First-principles data

tantalum molybdenum silicide (TaMoSi) (No. 189) was studied in r2SCAN meta-GGA, where its theoretical Eg equals 0.00 eV. strontium magnesium beryllium fluoride (SrMgBe₂F₈) (No. 12) was studied in r2SCAN meta-GGA, where its fluorine 2p occupation number per atom equals 5.7 and its occupied F 2p band centre relative to the VBM equals -1.88 eV. Mg₇Au₂ intermetallic (No. 164) was studied in r2SCAN meta-GGA, where its real part of the dielectric constant at a wavelength of 633 nm equals -24 and its ε″(633 nm) equals 16. Mg2Ni3Ga2 (R-3m) was studied in r2SCAN meta-GGA, where its atomic volume equals 14.1 Å³ per atom. magnesium manganese tin oxide (Mg₂MnSnO₆) (No. 146) was studied in r²SCAN+U, where its elastic stiffness constant C15 equals -5.0 GPa. TaCoRuSn intermetallic (No. 216) was studied in r2SCAN meta-GGA, where its magnetic moment on the tantalum atom equals 0.07 μ_B, its magnetic moment on the cobalt atom equals 1.65 μ_B and its magnetic moment on the ruthenium atom equals 0.32 μ_B. rubidium magnesium gallium fluoride (RbMgGaF₆) (No. 74) was studied in r2SCAN meta-GGA, where its average atomic basin volume of rubidium from Bader analysis equals 29.7 Å^3, its average atomic basin volume of magnesium from Bader analysis equals 4.4 Å^3, its average atomic basin volume of gallium from Bader analysis equals 6.3 Å^3 and its average atomic basin volume of fluorine from Bader analysis equals 15.0 Å^3. titanium silver carbide (Ti₂AgC) (No. 194) was studied in r2SCAN meta-GGA, where its interband contribution to ε2 at 3 eV equals 9.4 and its interband contribution to ε2 at 5 eV equals 9.8.